| Compound | Symmetry | Case | Functional | Remark | Work function φ [eV] |
|---|---|---|---|---|---|
| Pd3Mg2Sb(10-10) | P-3m1 | 11.7 Å thin film | vdW-DF3-opt1 | - | 4.47 |
| NiRh4(001) | I4/mmm | 18.2 Å thin film | DFT-PBEsol | - | 5.29 |
| BiZrY(100) | I4/mmm | 4.3 Å thin film | DFT-PBEsol | - | 3.59 |
| V5Sn | Cmmm | (100) surface, 8.7 Å film | DFT-PBEsol | - | 4.83 |
| Ta4WMo | - | (110) film, about 9 Å thick, with Fe for the outermost W | hybrid DFT (HSE06) | - | 4.55 |
| L12 Pd3Fe(311) | - | 3.5 Å thin film | PBEsol+SOC | - | 4.68 |
| V2ZrHfSe8 | C2/m | atomically thin sheet, 1 layer thick | HSE12s | doubtful: this k-mesh is coarse for a metal | 6.40 |
| Zn4Ag3Rh(110) | P4/mmm | 10.8 Å thin film | HISS | - | 4.54 |
| Y3Ir | Pnma | (010) surface, 9.2 Å film | DFT-PBEsol | - | 2.88 |
| AgPd2Sc4(0001) | R-3m | 7.4 Å thin film | hybrid DFT (HSE06) | - | 2.81 |
| SrCaAg2 | P4/mmm | (110) surface, 10.6 Å film | DFT (r2SCAN) | - | 2.63 |
| CoCaSb2 | - | slab model of the (101) surface, thickness ≈ 8 Å, indices referred to the ordered cell, P substituted for the outermost Sb | DFT (r2SCAN) | - | 4.21 |
| Ta3Zr2Si4(010) | P21/c | 10.2 Å thin film | DFT (r2SCAN) | - | 3.60 |
| MoTa8(110) | I4/mmm | 13.9 Å thin film | DFT-PBEsol | - | 4.84 |
| Fe | - | slab model of the (0001) surface, film thickness ~8 Å | DFT (r2SCAN) | doubtful | 5.22 |
| In2AgAu6 | - | slab model of the (100) surface, thickness ≈ 9 Å, Sn substituted for the outermost In | HSEsol | - | 4.55 |